Computed values

Mn-W-Ga compound Mn₂WGa (space group Fm3̄m) | r2SCAN meta-GGA | bulk modulus K 150 GPa